First-principles data

alpha-tantalum hemicarbide, -1.5% (11-20) biaxial strain by vdW-DF-C09 → average DOS within approximately ±0.2 eV of the Fermi level 0.244 states/eV per atom
In3VO7 (R3m) by DFT-HSE06 → computed smallest direct gap 4.375 eV, harmonic average of the effective mass of holes over crystal directions 1.944 m_e
tungsten trioxide (WO3) (P2_1/c, No. 14) by TPSS → computed smallest direct gap 1.888 eV; vs experimental value: WO3 (monoclinic, P21/c): band gap = 2.8 eV
MgSc2Ir (P4/mmm, No. 123), +1% (110) biaxial strain by DFT-r2SCAN → relative change in the (110) interplanar spacing -0.997 %
VRu2Ga (P4/mmm, No. 123) by RPA@r2SCAN → total energy with respect to the Fm-3m-ordered phase 61.74 meV/atom
Hf2Mn3Fe (R-3m, No. 166), +1.5% (10-10) biaxial strain by DFT-r2SCAN → average DOS within approximately ±0.2 eV of the Fermi level 0.594 states/eV per atom, near-EF spin polarization 27.95 %, maximum spin magnetic moment on a single atom 2.140 Bohr magnetons
NiAs-type MgTe (P63/mmc), +1% uniaxial strain along [1-100] by DFT-HSE06 → computed smallest direct gap 2.669 eV, harmonic average of the effective mass of holes over crystal directions 0.306 m_e, E_strain 0.537 meV/atom, tension-positive uniaxial stress 0.628 GPa; vs experimental value: unstrained MgTe (zincblende, F-43m): band gap = 3.4 eV (direct, low temperature)
ordered Hf0.5Ti0.5CoB3 (C2/m, No. 12), under 2.5 GPa by DFT-r2SCAN → a-axis lattice constant 17.55 angstrom, b lattice parameter 3.206 angstrom, lattice parameter c 6.085 angstrom, mass per unit volume 7.935 g/cm3, average distance from each atom to its closest neighbor 1.926 angstrom, minimum distance from Co to its nearest neighbors 1.970 angstrom